First-principles data

(110)-oriented VPd<sub>2</sub>Cu surface in P4/mmm, thickness t = 7.7 Å | DFT (LDA) (remark: doubtful: it includes the strain energy of another functional's geometry) | surface energy σ: 2.43 J/m^2
(100)-oriented ScRh<sub>2</sub>Si<sub>2</sub> surface in I4/mmm, thickness t = 3.9 Å | DFT-PBEsol | surface energy σ: 2.06 J/m^2
(11-20)-oriented RuCoNi<sub>2</sub> surface in P-6m2, thickness t = 6.4 Å | DFT-PBEsol | surface energy σ: 2.82 J/m^2
(100)-oriented Sr<sub>3</sub>PdP<sub>4</sub> surface in Immm, thickness t = 11.5 Å | HISS (remark: doubtful: it includes the strain energy of another functional's geometry) | surface energy σ: 1.13 J/m^2
(110)-oriented Pb<sub>6</sub>S<sub>5</sub> surface in C2/m, thickness t = 5.9 Å | DFT (LDA) (remark: doubtful: it includes the strain energy of another functional's geometry) | surface energy σ: 0.41 J/m^2
MoRh2Zn in P4/mmm, (110) surface, 7.9 Å film | PET-OMAD-S (machine-learned potential) | surface energy σ: 2.39 J/m^2
(110)-oriented Nb<sub>5</sub>Mo<sub>4</sub>Co surface in P4/mmm, thickness t = 9.0 Å | PET-OMat-S (machine-learned potential) | surface energy σ: 2.40 J/m^2
MoRhPt in I4mm, (110) surface, 9.7 Å film | BEEF-vdW (remark: doubtful: it includes the strain energy of another functional's geometry) | surface energy σ: 2.48 J/m^2